Calculated properties

Crystal, Symmetry, System, Theory, Remark, Result, observed
Mo2SeS3, P3m1, -, GLLB-SC, -, directional harmonic mean hole mass ⟨1/mh*⟩⁻¹ 0.865 mₑ, -
alpha′-CoFe, -, under uniaxial strain of +1% in the [111] direction, GGA-PBEsol, -, lattice parameter a 2.804 Å; calculated density 8.645 g/cm3; avg. NN distance rNN 2.422 Å; shortest Fe–neighbor distance in the first coordination shell 2.422 Å; maximum first-shell bond length around iron 2.448 Å; ⟨ε⊥⟩ -0.230 %, "unstrained CoFe (wairauite, Pm-3m): a = 2.86 Å, density = 8.2 g/cm³"
CrVO4-type iron orthovanadate, -, "+0.75% shear, axes [001] and [010]", AM05+U, not the ground state, magnetization M 0.83 μB/atom, -
AgBaGdTe3, Cmcm, -, PBE+U, -, magnetization M 1.17 μB/atom, -